First-principles data

formula & system & functional & remark & result \\
\hline
Si(110):H (1 H per top Si) & etch step (*Si)(*SiH)SiF2 + HF(g) + H2O(g) → (*SiH)SiF3 + *SiH + H2O(g) (HF breaking the Si-Si back bond, with H2O as the proton's relay; once the site has reacted with 1 HF), 1.25 nm² supercell & transition-state theory on HSE06-D3(BJ)//r2SCAN+rVV10 & r2SCAN+rVV10 missed its lab check on barriers & base-10 logarithm of the first-order rate constant in s⁻¹ for reaction of the adsorbed reactant at 25 °C -4.2; base-10 logarithm of the first-order rate constant in s⁻¹ for reaction of the adsorbed reactant at 250 °C 2.0; base-10 logarithm of the first-order rate constant in s⁻¹ for reaction of the adsorbed reactant at 600 °C 5.1 \\
otherwise H-passivated Si(001)-2×1 surface & reaction GeCl4(g) → GeCl3* + Cl* (dissociative adsorption; GeCl3 goes to the Ge atom and Cl to the Si atom) at the two atoms of one dimer (bare Si and bare Ge), surface cell area 2.36 nm² & transition-state theory on r2SCAN+rVV10 & this method missed its lab check on barriers & log₁₀ of the first-order rate constant for reaction from the adsorbed state, in s⁻¹, at 800 °C 11.8; log₁₀ of the first-order rate constant for reaction from the adsorbed state, in s⁻¹, at 1000 °C 11.9 \\